First-principles data

1. dicalcium germanate (Ca2GeO4) (Fddd, No. 70), electrons as charge carriers: HSE06 + spin-orbit coupling thermopower S with 1e+18 carriers/cm³ at 900 K -528 μV/K, thermopower S with 1e+19 carriers/cm³ at 900 K -331 μV/K, thermopower S with 1e+20 carriers/cm³ at 900 K -151 μV/K
2. Ba2SrAl2As4 (C2/m, No. 12), p-type carriers: HSE06 + spin-orbit coupling thermopower S with 1e+18 carriers/cm³ at 900 K 150 μV/K, thermopower S with 1e+19 carriers/cm³ at 900 K 453 μV/K, thermopower S with 1e+20 carriers/cm³ at 900 K 273 μV/K, thermopower S with 1e+21 carriers/cm³ at 900 K 100 μV/K